crystal	space group	case	theory	result	expt.
PbCaFe₂O₆	P4/mmm, No. 123	-	SevenNet-l3i5 (machine-learned potential)	lowest optical phonon at the zone centre (negative if imaginary) -86.68 cm⁻¹	-
Mg₃SeTe₂	Imm2, No. 44	[100] axis strained by +3%, remaining dimensions unchanged	DFT-PBEsol	lowest optical phonon at the zone centre (negative if imaginary) 52.62 cm⁻¹; mean electronic relative permittivity 5.395	-
MgLa2SiO6	P4/mmm	-	SevenNet-l3i5 (machine-learned potential)	lowest optical phonon at the zone centre (negative if imaginary) -282.1 cm⁻¹	-
Hf₃ZrCAs₃	Amm2, No. 38	-	PET-OMAD-S (machine-learned potential)	lowest optical phonon at the zone centre (negative if imaginary) 67.68 cm⁻¹	-
Sr₂AgO₆I	Fm3̄m, No. 225	-	MACE-MPA-0 (machine-learned potential)	lowest optical phonon at the zone centre (negative if imaginary) -165.8 cm⁻¹	-
TaAl	P6̄m2, No. 187	-	DFT-PBEsol	lowest optical phonon at the zone centre (negative if imaginary) 173.6 cm⁻¹	-
KLaCr₂O₆	P4/mmm, No. 123	8 GPa	PET-OMat-S (machine-learned potential)	lowest optical phonon at the zone centre (negative if imaginary) 120.3 cm⁻¹	-
MgO	-	(111) biaxial strain, ε = -1.2%	DFT-PBE	lowest optical phonon at the zone centre (negative if imaginary) 390.5 cm⁻¹; mean electronic relative permittivity 3.138; long-wavelength refractive index (mean over directions) 1.772; birefringence (extraordinary less ordinary index) 0.009	unstrained MgO (Fm-3m): refractive index = 1.73 (at 589 nm); unstrained MgO (rocksalt, Fm-3m): electronic permittivity = 2.94
ordered Hf₀.₅Zr₀.₅O₂	Pc, No. 7	(010) biaxial strain, ε = +1%	DFT-r2SCAN	lowest optical phonon at the zone centre (negative if imaginary) 99.77 cm⁻¹; mean electronic relative permittivity 4.681; long-wavelength refractive index (mean over directions) 2.164	-
Nd₂HgSiO₆	P4/mmm, No. 123	-	MACE-MPA-0 (machine-learned potential)	lowest optical phonon at the zone centre (negative if imaginary) -366.6 cm⁻¹	-
CoNiAl2	P4/mmm	-1.2% biaxial strain in the (100) plane	PET-OMAD-S (machine-learned potential)	lowest optical phonon at the zone centre (negative if imaginary) 184.9 cm⁻¹	-
ordered Cd₀.₅Zn₀.₅Se	P3m1, No. 156	-	DFT (LDA)	lowest optical phonon at the zone centre (negative if imaginary) 34.59 cm⁻¹	-
ordered In₀.₅Ga₁.₅BAs₃	P3m1, No. 156	-	PET-OMAD-S (machine-learned potential)	lowest optical phonon at the zone centre (negative if imaginary) 33.00 cm⁻¹	-
SrCdPb2S6	I-42m	-	SevenNet-l3i5 (machine-learned potential)	lowest optical phonon at the zone centre (negative if imaginary) -148.7 cm⁻¹	-
ordered In₀.₅Ga₀.₅N	P3m1, No. 156	[11̄00] axis strained by +1.5%, remaining dimensions unchanged	PET-MAD-S 1.6 (machine-learned potential)	lowest optical phonon at the zone centre (negative if imaginary) 112.1 cm⁻¹	-
TiTa₂NbAl₁₂	Pmmm, No. 47	-	PET-MAD-S 1.6 (machine-learned potential)	lowest optical phonon at the zone centre (negative if imaginary) 129.6 cm⁻¹	-